DFT results

HSE06 predicts that AlFeRu2 [Fm-3m, #225] (ε_biax = +0.8% in the (110) plane) (remark: not the ground state) has an electronic density of states near the Fermi level (within about 0.2 eV) of 0.557 states/eV per atom, a spin polarization near EF of 68.31 % and a maximum atom-resolved spin moment of 3.411 Bohr magnetons.

PBEsol gives ZnAuRhV [I-4m2, #119] (constrained to the TaRhAuZn lattice) an electronic density of states near the Fermi level (within about 0.2 eV) of 0.894 states/eV per atom, a mean Fermi velocity ⟨vF⟩ of 2.143 10⁵ m/s, a spin polarization near EF of 68.87 % and a maximum atom-resolved spin moment of 1.202 Bohr magnetons.

rSCAN gives AlB2-type TiB2 (+1.2% strain applied along the [11-20] axis) an electronic density of states near the Fermi level (within about 0.2 eV) of 0.131 states/eV per atom.

WC predicts that Ag3PO4 [P-43m, #215] has an electronic density of states near the Fermi level (within about 0.2 eV) of 0.105 states/eV per atom.

TM gives SnCo7 [Fm-3m, #225] (+2.4% strain applied along the [110] axis) an electronic density of states near the Fermi level (within about 0.2 eV) of 0.887 states/eV per atom, a spin polarization near EF of -61.48 % and a maximum atom-resolved spin moment of 1.792 Bohr magnetons.

HSE06 gives Mg4LaAl3 [P4/mmm] (-3% biaxial strain in the (100) plane) an electronic density of states near the Fermi level (within about 0.2 eV) of 0.287 states/eV per atom, an energy relative to the unstrained structure of 11.86 meV atom⁻¹ and a half-trace of the in-plane stress tensor (compression negative) of -2.989 GPa.

optB88-vdW gives Au5Ag4Bi [P3m1] an electronic density of states near the Fermi level (within about 0.2 eV) of 0.303 states/eV per atom.

r2SCAN predicts that Al2B2N3As [R3m] has an electronic density of states near the Fermi level (within about 0.2 eV) of 0.062 states/eV per atom.

r2SCAN+rVV10 gives Nb [Im-3m] (+0.8% biaxial strain in the (110) plane) an electronic density of states near the Fermi level (within about 0.2 eV) of 1.472 states/eV per atom, a mean Fermi velocity ⟨vF⟩ of 5.763 10⁵ m/s, an energy relative to the unstrained structure of 1.301 meV atom⁻¹ and a half-trace of the in-plane stress tensor (compression negative) of 1.329 GPa.

vdW-DF3-opt1 gives HfZr5GaSb2 [Amm2] (-2% biaxial strain in the (001) plane) an electronic density of states near the Fermi level (within about 0.2 eV) of 0.349 states/eV per atom.

LDA predicts that NiCrHf2 [P4/mmm, #123] (constrained to the Hf2CrPt lattice) has an electronic density of states near the Fermi level (within about 0.2 eV) of 1.196 states/eV per atom, a mean Fermi velocity ⟨vF⟩ of 2.780 10⁵ m/s, a spin polarization near EF of -28.01 % and a maximum atom-resolved spin moment of 1.007 Bohr magnetons.

rev-vdW-DF2 predicts that MnS2 [P-3m1, #164] (ε_biax = +2.4% in the (0001) plane) has an electronic density of states near the Fermi level (within about 0.2 eV) of 0.463 states/eV per atom, a mean Fermi velocity ⟨vF⟩ of 2.283 10⁵ m/s, a spin polarization near EF of -60.02 %, a maximum atom-resolved spin moment of 2.831 Bohr magnetons, a magnetocrystalline anisotropy energy (positive for an easy axis) of -0.023 meV atom⁻¹ and a magnetocrystalline anisotropy constant K (K > 0 for an easy axis) of -0.214 MJ/m³. Experimentally, unstrained MnS2 (Pa-3) has an ordered moment of 5 μB (for Mn, 4.2 K).

r2SCAN gives Pd4Ag5 [Immm] (+1.5% biaxial strain in the (100) plane) an electronic density of states near the Fermi level (within about 0.2 eV) of 0.397 states/eV per atom, an energy relative to the unstrained structure of 4.896 meV atom⁻¹ and a half-trace of the in-plane stress tensor (compression negative) of 3.059 GPa.

vdW-DF-C09 predicts that Sc6AlGaO2 [Fmmm] (-1.5% uniaxial strain along [010]) has an electronic density of states near the Fermi level (within about 0.2 eV) of 0.559 states/eV per atom.

LDA predicts that CoGe2 [I4/mcm, #140] has an electronic density of states near the Fermi level (within about 0.2 eV) of 0.432 states/eV per atom.

PBEsol predicts that NbHf3CN3 [Amm2, #38] (ε_biax = -1% in the (001) plane) has an electronic density of states near the Fermi level (within about 0.2 eV) of 0.291 states/eV per atom, an energy relative to the unstrained structure of 5.201 meV atom⁻¹ and a half-trace of the in-plane stress tensor (compression negative) of -7.403 GPa.

HSE06 predicts that Co4NiGe2 [R-3m, #166] (remark: doubtful: the cells may be in different spin or electronic states, so their differences needn't come from the stated change) has an electronic density of states near the Fermi level (within about 0.2 eV) of 0.466 states/eV per atom, a spin polarization near EF of -39.70 % and a maximum atom-resolved spin moment of 1.487 Bohr magnetons.

MS-B86bl gives MoCuF6 [R-3, #148] an electronic density of states near the Fermi level (within about 0.2 eV) of 0.679 states/eV per atom, a spin polarization near EF of 100 % and a maximum atom-resolved spin moment of 1.350 Bohr magnetons.

TASK predicts that A15 AlNb3 [Pm-3n, #223] (-1.5% strain applied along the [001] axis) has an electronic density of states near the Fermi level (within about 0.2 eV) of 1.272 states/eV per atom.

r2SCAN gives SnCoLa5 [P4/mmm, #123] (ε_biax = -3.6% in the (001) plane) (remark: doubtful) an electronic density of states near the Fermi level (within about 0.2 eV) of 1.067 states/eV per atom.

r2SCAN predicts that Ga5Co2Sr [Immm, #71] has an electronic density of states near the Fermi level (within about 0.2 eV) of 0.553 states/eV per atom, a polycrystalline shear modulus in the Voigt-Reuss-Hill approximation of 42.86 GPa, a modulus of elasticity (Hill average) of 104.9 GPa, a Poisson's ratio (Hill) of 0.224, a longitudinal wave speed cL in a polycrystal of 4.265 km s⁻¹ and an isotropic aggregate VS of 2.544 km s⁻¹.

WC predicts that CaTiIrAl [P4/nmm] (-1.5% biaxial strain in the (110) plane) (remark: doubtful: the average over energy may be far from the value at the Fermi level itself, and can even change the other way) has an electronic density of states near the Fermi level (within about 0.2 eV) of 0.329 states/eV per atom.

HSE06 predicts that Ir8Mo [I4/mmm, #139] has an electronic density of states near the Fermi level (within about 0.2 eV) of 0.581 states/eV per atom.

r2SCAN gives NbPt2Al [Fm-3m] an electronic density of states near the Fermi level (within about 0.2 eV) of 0.698 states/eV per atom and a mean Fermi velocity ⟨vF⟩ of 4.808 10⁵ m/s.

r2SCAN-L gives Ga2CdPtBa [I-4m2, #119] (-2.25% strain applied along the [110] axis) an electronic density of states near the Fermi level (within about 0.2 eV) of 0.641 states/eV per atom.

PBEsol predicts that Co7Ti3 [C2/m, #12] has an electronic density of states near the Fermi level (within about 0.2 eV) of 1.101 states/eV per atom.

LDA gives Ga2Ti2Fe [P4/mbm, #127] (ε_biax = +3% in the (001) plane) an electronic density of states near the Fermi level (within about 0.2 eV) of 0.663 states/eV per atom, a spin polarization near EF of 4.42 % and a maximum atom-resolved spin moment of 1.522 Bohr magnetons.

r2SCAN predicts that FeHfSi [P4/nmm, #129] has an electronic density of states near the Fermi level (within about 0.2 eV) of 0.516 states/eV per atom, a polycrystalline shear modulus in the Voigt-Reuss-Hill approximation of 90.66 GPa, a modulus of elasticity (Hill average) of 228.5 GPa, a C11 of 263.6 GPa, a C12 of 81.19 GPa and a C13 of 117.9 GPa.

r2SCAN+SOC predicts that RhCo3C [Pm-3m] has an electronic density of states near the Fermi level (within about 0.2 eV) of 0.834 states/eV per atom, a maximum atom-resolved spin moment of 1.773 Bohr magnetons and a largest magnitude of the atomic orbital moment μL of 0.105 Bohr magnetons.

r2SCAN predicts that Ga3Ag4CdSr2 [P-4m2, #115] has an electronic density of states near the Fermi level (within about 0.2 eV) of 0.492 states/eV per atom.

r2SCAN gives RuNi3 [Pm-3m] an electronic density of states near the Fermi level (within about 0.2 eV) of 1.691 states/eV per atom, a polycrystalline shear modulus in the Voigt-Reuss-Hill approximation of 102.0 GPa, a modulus of elasticity (Hill average) of 269.7 GPa, a C11 of 333.1 GPa, a C12 of 212.6 GPa and a C44 of 145.1 GPa.

r2SCAN predicts that VBr2Cl [Ama2, #40] has an electronic density of states near the Fermi level (within about 0.2 eV) of 0.350 states/eV per atom, a spin polarization near EF of 100 % and a maximum atom-resolved spin moment of 1.861 Bohr magnetons.